First-principles data

Crystal	System	Method	Remark	E_ad (negative values indicate attraction to the surface) [eV]
SiH(NMe2)3 adsorbed on hydroxylated monoclinic HfO2(-111), with 2.3 terminal OH and 2.3 bridging OH per nm²	0.76 intact molecules per nm²	HSE06-D3//r²SCAN+rVV10	not checked against measurements	-1.45
CF3COOH adsorbed on amorphous SiO2 with 4.1 F per nm²	coverage 0.69 per nm², intact	ωB97M-V//r²SCAN+rVV10	not checked against measurements; one small patch, and a learned potential made the glass; the surface is metastable, as it has a lower form	-0.62
Y(EtCp)3 adsorbed on hydroxylated α-Al2O3(0001), with 15.3 bridging OH per nm²	0.73 intact molecules per nm²	rev-vdW-DF2//r²SCAN+rVV10	not checked against measurements	-0.95
ClF₃ on Si(100)-(2×1) where every dimer carries one NH₂ on one atom and one H on the other, the NH₂ always on the same side of the row	0.85 intact molecules per nm²	r²SCAN+rVV10	not checked against measurements; at best metastable, as a reacted form is lower in r2SCAN+rVV10	-1.21